Hf6Si2P [P-62m] / DFT (r2SCAN) / imaginary part of the dielectric constant due to interband transitions at 3 eV 11 / imaginary part of the dielectric constant due to interband transitions at 5 eV 9.4
Al3 Ge2 Pd1 Zr3 [P-62m, hexagonal] / DFT (r2SCAN) / imaginary part of the dielectric constant due to interband transitions at 3 eV 18 / imaginary part of the dielectric constant due to interband transitions at 5 eV 11
Sr3Ta2O7 [I4/mmm] / DFT (r2SCAN) / imaginary part of the dielectric constant due to interband transitions at 0.5 eV 1.5 / imaginary part of the dielectric constant due to interband transitions at 0.75 eV 5.1 / imaginary part of the dielectric constant due to interband transitions at 1 eV 16 / imaginary part of the dielectric constant due to interband transitions at 1.25 eV 8.3 / imaginary part of the dielectric constant due to interband transitions at 1.5 eV 2.4 / imaginary part of the dielectric constant due to interband transitions at 2 eV 0.65
La2MgZn3Ga4 [P-4m2] / DFT (r2SCAN) / imaginary part of the dielectric constant due to interband transitions at 3 eV 16 / imaginary part of the dielectric constant due to interband transitions at 5 eV 7.6
B1 C1 W3 [Cmcm, orthorhombic] / DFT (r2SCAN) / imaginary part of the dielectric constant due to interband transitions at 3 eV 16 / imaginary part of the dielectric constant due to interband transitions at 5 eV 12
ordered Zr0.5Ti0.5Al [P4/mmm, tetragonal] / DFT (r2SCAN) / imaginary part of the dielectric constant due to interband transitions at 3 eV 15 / imaginary part of the dielectric constant due to interband transitions at 5 eV 10
Cu1 Pt1 Sc1 Sn1 [F-43m, cubic] / DFT (r2SCAN) / imaginary part of the dielectric constant due to interband transitions at 3 eV 8.9 / imaginary part of the dielectric constant due to interband transitions at 5 eV 11
Nb1 Rh3 V2 [P4/mmm, tetragonal] / DFT (r2SCAN) / imaginary part of the dielectric constant due to interband transitions at 0.5 eV 86 / imaginary part of the dielectric constant due to interband transitions at 0.75 eV 46 / imaginary part of the dielectric constant due to interband transitions at 1 eV 39 / imaginary part of the dielectric constant due to interband transitions at 1.25 eV 40 / imaginary part of the dielectric constant due to interband transitions at 1.5 eV 40 / imaginary part of the dielectric constant due to interband transitions at 2 eV 39
Ir1 La1 Sc1 [Pnma, orthorhombic] / DFT (r2SCAN) / imaginary part of the dielectric constant due to interband transitions at 0.5 eV 60 / imaginary part of the dielectric constant due to interband transitions at 0.75 eV 43 / imaginary part of the dielectric constant due to interband transitions at 1 eV 36 / imaginary part of the dielectric constant due to interband transitions at 1.25 eV 27 / imaginary part of the dielectric constant due to interband transitions at 1.5 eV 19 / imaginary part of the dielectric constant due to interband transitions at 2 eV 15
ordered Zr3In0.75Ga0.25 [P4/mmm, tetragonal] / DFT (r2SCAN) / imaginary part of the dielectric constant due to interband transitions at 0.5 eV 67 / imaginary part of the dielectric constant due to interband transitions at 0.75 eV 66 / imaginary part of the dielectric constant due to interband transitions at 1 eV 50 / imaginary part of the dielectric constant due to interband transitions at 1.25 eV 39 / imaginary part of the dielectric constant due to interband transitions at 1.5 eV 30 / imaginary part of the dielectric constant due to interband transitions at 2 eV 21
Au2 Sn1 [I4/mmm, tetragonal] / DFT (r2SCAN) / imaginary part of the dielectric constant due to interband transitions at 0.5 eV 35 / imaginary part of the dielectric constant due to interband transitions at 0.75 eV 30 / imaginary part of the dielectric constant due to interband transitions at 1 eV 32 / imaginary part of the dielectric constant due to interband transitions at 1.25 eV 38 / imaginary part of the dielectric constant due to interband transitions at 1.5 eV 30 / imaginary part of the dielectric constant due to interband transitions at 2 eV 21
MgGe2 [R-3m] / DFT (r2SCAN) / imaginary part of the dielectric constant due to interband transitions at 3 eV 32 / imaginary part of the dielectric constant due to interband transitions at 5 eV 7.5
Sc1 Y2 [R3m, rhombohedral] / DFT (r2SCAN) / imaginary part of the dielectric constant due to interband transitions at 0.5 eV 46 / imaginary part of the dielectric constant due to interband transitions at 0.75 eV 34 / imaginary part of the dielectric constant due to interband transitions at 1 eV 29 / imaginary part of the dielectric constant due to interband transitions at 1.25 eV 27 / imaginary part of the dielectric constant due to interband transitions at 1.5 eV 24 / imaginary part of the dielectric constant due to interband transitions at 2 eV 19
Ca1 Ga1 Si1 [P6_3/mmc, hexagonal] / DFT (r2SCAN) / imaginary part of the dielectric constant due to interband transitions at 3 eV 14 / imaginary part of the dielectric constant due to interband transitions at 5 eV 7.7
Nb1 Rh2 Zr6 [C2/m, monoclinic] / DFT (r2SCAN) / imaginary part of the dielectric constant due to interband transitions at 3 eV 16 / imaginary part of the dielectric constant due to interband transitions at 5 eV 11
PdPtAu6 [P4/mmm] / DFT (r2SCAN) / imaginary part of the dielectric constant due to interband transitions at 0.5 eV 7.3 / imaginary part of the dielectric constant due to interband transitions at 0.75 eV 6.5 / imaginary part of the dielectric constant due to interband transitions at 1 eV 17 / imaginary part of the dielectric constant due to interband transitions at 1.25 eV 21 / imaginary part of the dielectric constant due to interband transitions at 1.5 eV 20 / imaginary part of the dielectric constant due to interband transitions at 2 eV 13